CH3O_ads → HCHO_ads + H_ads on silicon-terminated Mo5Si3(110) was studied in harmonic transition-state theory on RPBE//rev-vdW-DF2, where its log10 of the forward rate constant in s⁻¹ (200 °C) equals -1.6, its log10 of the forward rate constant in s⁻¹ (300 °C) equals 1.0, its log10 of the forward rate constant in s⁻¹ (400 °C) equals 2.7 and its log10 of the backward rate constant in s⁻¹ (300 °C, per site at unit coverages) equals 2.8.

A Co_{Y} center in cubic Y2O3 (Ia-3) (charge +2, spin 3, on the Y site with 6 O at a mean 2.28 Å, about C1 symmetry, nucleus: O with 4 Y at 2.20 to 2.37 Å, 5.39 Å from the atom with the most spin) was studied in HSE06 (remark: a lower, rearranged state exists), where its net p spin on the atom (in its PAW sphere) equals 0.055 electrons.

platinum interstitial in amorphous Mo2C (optimized from starting points in the largest free-volume pockets, avg. over sites) was studied in PBEsol on r²SCAN geometries (remark: not checked against measurements; a learned potential made the glass), where its solution energy (against bulk Pt) equals 0.63 eV.

Within PBEsol on HSE06 geometries, a nearest-neighbor Be_{Si}–N_{C} pair in 4H-SiC (4H polytype, charge 0, spin 1/2, on the hexagonal site of C and the hexagonal site of Si, about Cs symmetry, nucleus: Si with 4 C at 1.86 to 1.89 Å, 1.86 Å from the atom with the most spin) (remark: the isotropic part lacks core polarization) is found to have an isotropic ²⁹Si hyperfine coupling a of 15.1 MHz and an axial ²⁹Si hyperfine coupling b (A∥ = a + 2b) of -0.20 MHz.

Within optB88-vdW//rev-vdW-DF2, the reaction Ni(iPr-dad)* → Ni(CH3CH(CH2)NCHCHNCH(CH3)CH3)* + H* on Al-terminated NiAl(100) (iPr-dad: 1,4-diisopropyl-1,4-diazabutadiene) (remark: this method puts whole depositions too far uphill) is found to have a reaction energy (each species adsorbed separately) of -0.77 eV.

substitutionally In-doped MgZnO2 (Pmc21), In_Zn on 3.12% of the Zn sites, 6.6×10²⁰ cm⁻³ (neutral dopants arranged periodically in an ordered alloy, fixed undoped r2SCAN cell, without spin-orbit interaction) was studied in TASK on r²SCAN geometries (remark: the same calculation in HSE06 missed its lab check), where its Fermi level above the valence band edge equals 4.185 eV, its rise of the absorption edge equals 0.412 eV, its optical effective mass of the electrons equals 0.492 m_e and its unscreened plasma energy equals 1.36 eV.

Within HSE06 on r²SCAN geometries, a Zn atom (bonded to 4 O; 3.04 Å from the defect) at interstitial H (charge -1; as a hydroxyl; nearest metals Ga at 2.4 Å, Zn at 2.4 Å, Zn at 2.8 Å, Zn at 3.0 Å and Zn at 3.1 Å) in amorphous Ga-Zn oxide (Ga:Zn = 1:5) (remark: such values missed their lab check; a learned potential made the glass; metals trap two of the electrons, and in HSE06 such forms are almost never as stable as charge +1; includes a lasting rearrangement of the glass) is found to have a quadrupole coupling C_Q of ⁶⁷Zn of 20.9 MHz.

CH2CH(ads) → CH2(ads) + CH(ads) on ScSi(010) (Sc/Si termination, cell axes c < a < b) was studied in rev-vdW-DF2 (remark: not checked against measurements), where its reaction energy (each species adsorbed separately) equals 0.54 eV.

A nearest-neighbor Si_{Al}–Zr_{Al} pair in wurtzite AlN (P63mc) (charge +1, spin 1/2, about C1 symmetry, nucleus: N with 1 Si at 1.73 Å, 2 Al at 1.91 to 1.92 Å and 1 Zr at 2.16 Å, 2.16 Å from the atom with the most spin) was studied in PBEsol on HSE06 geometries, where its isotropic ¹⁴N hyperfine coupling a equals 3.75 MHz, its axial ¹⁴N hyperfine coupling b (A∥ = a + 2b) equals 1.32 MHz, its quadrupole coupling eQVzz/h of ¹⁴N equals -0.98 MHz and its net spin on the atom (in its Voronoi cell) equals 0.051 electrons.

Within HSE06, an O vacancy near the interface of SiO2 on relaxed Si0.25Ge0.75(001) (4.0 Å into the amorphous SiO2 from interface 1, at a site bonded to 2 Si) (remark: one site in one model; one charge is only metastable; not converged with the cell's size; this method missed its lab check; includes rebonding) is found to have a mass-weighted displacement ΔQ between the charge states (+2/0) of 14.7 amu^½ Å.

Within r²SCAN-D4//ωB97X-D3(BJ), the gas-phase dissociative electron attachment e⁻ + VH(NHMe)3 → V(NHMe)3⁻ + H (remark: not checked against measurements) is found to have a thermochemical threshold energy at 0 K of 2.31 eV.

Within optB88-vdW//rev-vdW-DF2, the bond-breaking step that turns adsorbed CH3C(CH3)CH3 into adsorbed CH3C(CH2)CH3 plus hydrogen adatom on Hf/N-terminated HfN(100) (remark: the same calculation in rev-vdW-DF2 missed its lab check) is found to have an activation barrier from the adsorbed reactant of 1.35 eV.

the second intermediate in Si–O bond cleavage of Si(OSiH3)(OH)2-OSiH3 (SiO2 cluster model) by H3PO4 in water (4 further explicit waters, etchant at 1 mol/L, associative path; at this point: adduct) was studied in ωB97M-V/SMD//B3LYP-D4, where its Si-O Wiberg bond order (bond to the leaving group) equals 0.36, its intrinsic atomic orbital charge on the central Si equals 1.88 e and its intrinsic atomic orbital charge on the leaving O equals -0.85 e.

An O atom (bonded to 1 Ga and 3 Zn; 3.36 Å from the defect) at an O vacancy (charge +2; the missing O was bonded to 4 Zn; nearest metals Zn at 2.4 Å, Zn at 2.8 Å, Zn at 3.0 Å, Zn at 3.1 Å and Ga at 3.6 Å) in amorphous indium gallium zinc oxide with an atomic ratio of In:Ga:Zn = 1:3:6 was studied in LAK on r²SCAN geometries (remark: such values missed their lab check; a learned potential made the glass; includes a lasting rearrangement of the glass), where its quadrupole coupling C_Q of ¹⁷O equals 2.84 MHz.

Within HSE06 on r²SCAN geometries, an O atom (bonded to 2 In and 1 Ga; 3.86 Å from the defect) at an O vacancy (charge 0; the missing O was bonded to 2 In and 2 Zn; nearest metals In at 1.7 Å, Zn at 1.7 Å, In at 2.4 Å, Zn at 2.7 Å and Zn at 3.1 Å) in amorphous indium gallium zinc oxide with an atomic ratio of In:Ga:Zn = 5:1:6 (remark: such values missed their lab check; a learned potential made the glass) is found to have a quadrupole coupling C_Q of ¹⁷O of 4.27 MHz.

the gas-phase ligand exchange AlH(CH3)2 + BBr3 → AlH(CH3)Br + BBr2CH3 was studied in transition-state theory with Eckart tunneling on ωB97M-V//ωB97X-D3(BJ) (remark: not checked against measurements; overstated, as the saddle lies below the reactants), where its log10 of the rate constant in cm³ molecule⁻¹ s⁻¹ (100 °C, high-pressure limit) equals -16.2, its log10 of the rate constant in cm³ molecule⁻¹ s⁻¹ (200 °C, high-pressure limit) equals -15.9, its log10 of the rate constant in cm³ molecule⁻¹ s⁻¹ (300 °C, high-pressure limit) equals -15.7 and its log10 of the rate constant in cm³ molecule⁻¹ s⁻¹ (400 °C, high-pressure limit) equals -15.5.

amorphous Ni55W45 with one Ni atom replaced by In (site average) was studied in r2SCAN (remark: not checked against measurements; a learned potential made the glass), where its substitution energy (against bulk In and bulk Ni) equals 1.25 eV.

An O atom (bonded to 3 In and 1 Zn; 3.81 Å from the defect) at interstitial H (charge -1; as a hydroxyl; nearest metals Ga at 2.2 Å, Zn at 2.3 Å, In at 2.4 Å, In at 3.0 Å and In at 3.0 Å) in amorphous indium gallium zinc oxide with an atomic ratio of In:Ga:Zn = 2:1:1 was studied in r2SCAN (remark: such values missed their lab check; a learned potential made the glass; it may ionize in a larger cell; metals trap two of the electrons, and in HSE06 such forms are almost never as stable as charge +1), where its quadrupole coupling C_Q of ¹⁷O equals -3.44 MHz and its field-gradient asymmetry η equals 0.14.

a Ge vacancy with added 3 H near the interface of pseudomorphic Si0.5Ge0.5 on Si(001) (within Si0.5Ge0.5, 3.5 Å from interface no. 1) was studied in r2SCAN (remark: one site in one model; a nearby site is lower; a lower state of another sort isn't counted; not checked against measurements), where its binding energy (positive if bound) relative to 3 free H atoms (charge 0 before and after) equals 8.35 eV and its binding energy (positive if bound) relative to 3 free H atoms (Fermi level at the VBM of Si0.5Ge0.5) equals 8.35 eV.

a vacant Ge site near the interface between a SiO2 layer and the underlying Si0.5Ge0.5(001) held at the in-plane lattice constant of Si (6.2 Å deep in Si0.5Ge0.5 from interface 2, site coordinated by 2 Ge and 2 Si) was studied in TASK (remark: one site in one model; not converged with the cell's size; the same calculation in HSE06 missed its lab check), where its transition level above valence band of Si0.5Ge0.5 (0/-1) equals 0.08 eV and its transition level above valence band of Si0.5Ge0.5 (-1/-2) equals 0.33 eV.

layered hexagonal (held flat) Al0.75Sc0.25N with As on 8.33% of the anion sites (stress-free, one quasi-random Al36Sc12N44As4 cell) was studied in r²SCAN+rVV10, where its volume per cation site equals 22.91 Å³ and its c/a ratio equals 1.288.

Within LAK on r²SCAN geometries, an O atom (bonded to 3 In and 1 Zn; 2.87 Å from the defect) at interstitial H (charge +1; as a hydroxyl; nearest metals Zn at 2.4 Å, Zn at 2.5 Å, Zn at 2.5 Å, In at 2.8 Å and Zn at 2.9 Å) in amorphous In-Zn oxide (In:Zn = 2:1) (remark: such values missed their lab check; a learned potential made the glass) is found to have a quadrupole coupling C_Q of ¹⁷O of -1.77 MHz.

Within r2SCAN, an H atom (neighbours Zn at 1.58 Å (which has 3 O), Zn at 1.80 Å (5 O); nearest O at 2.59 and 2.81 Å) at interstitial H (charge -1; as H on metal; nearest metals Zn at 1.6 Å, Zn at 1.8 Å, Ga at 3.1 Å, Ga at 3.2 Å and Zn at 3.3 Å) in a-Ga-Zn-O (cation ratio Ga:Zn = 1:1) (remark: such values missed their lab check, which had only other elements; a learned potential made the glass; usually not the lowest form at this charge) is found to have a quadrupole coupling C_Q of ²H of 0.073 MHz and a field-gradient asymmetry η of 0.26.

Within harmonic transition-state theory on r²SCAN+rVV10//rev-vdW-DF2, the reaction SiH4* + F* → SiH3* + HF* on Mo(321) precovered with 10.8 F per nm² (1.11 nm² cell) (remark: the same calculation in rev-vdW-DF2 missed its lab check on clean surfaces' barriers; the layer rearranges into a higher form than its reference, and a lower one may exist) is found to have a log10 of the backward rate constant in s⁻¹ (300 °C, per site at unit coverages) of 3.8.